Simulation summary

When a C atom (in a molecule with no bond to the surface; bonded to H and 2 O) of intact adsorbed HCOOH on OH-terminated α-cristobalite SiO2(101) bearing 4.9 single Si–OH groups per square nanometer (θ = 0.61 nm⁻²) is calculated with r²SCAN on r²SCAN+rVV10 geometries, the ground-state q_Bader(C) is 1.67 e.

When a C atom (bonded to 3 H and O) of intact adsorbed MeOH on clean Si(100)-p(2×2) with buckled dimers (θ = 0.85 nm⁻²) is calculated with r²SCAN on r²SCAN+rVV10 geometries, the ground-state q_Bader(C) is 0.35 e.